DFT results

* tetragonal ScMn2Al5 (space group No. 139): DFT (r2SCAN) volume 15 Å³/atom
* orthorhombic Cd2GeO4 (space group No. 62): DFT (r2SCAN) shear modulus 16 GPa, Young's modulus 43 GPa
* MgCd2ZnS4 (space group I-42m): r²SCAN+rVV10 formation energy -1.0 eV/atom
* orthorhombic ZnIn2GeN4 (100) (space group No. 31): r²SCAN+rVV10 (remark: from the mean of two faces 1.2 eV apart) semilocal ionisation energy 5.78 eV, semilocal electron affinity 4.86 eV
* monoclinic SbSe2 (space group No. 12): HSE06+D3 volume 25 Å³/atom
* SrNi4O8 (space group R-3m): r²SCANh calculated band gap 1.2 eV
* triclinic CuIn24Si11S36 (space group No. 1): hybrid DFT (HSE06) calculated band gap 0.3 eV
* wurtz-stannite Li2CdGeO4 (010): r²SCAN+rVV10 semilocal electron affinity 3.53 eV, semilocal ionisation energy 6.59 eV